Simulation summary

formula; space group; case; functional; mean relative phonon linewidth at 300 K (BTE, r2SCAN+U, one element's mass changed) [%]; relative coherence contribution to the lattice thermal conductivity at 300 K (BTE, r2SCAN+U, mass of one element modified) [%]; 4ph share of the total scattering rate of heat-carrying phonons at 300 K (r2SCAN+U phonon BTE, mass substitution on one element) [%]; phonon mean free path at 50% cumulative lattice thermal conductivity at 300 K (BTE, r2SCAN+U, one element's mass changed) [nm]
rhombohedral MgNiO2; R-3m; temperature: 300, mass of: Mg, mass: 58.7; Boltzmann equation in r2SCAN+U+rVV10, with Mg's mass set to 58.7; 1.51; 0.96; 5.2; 75.4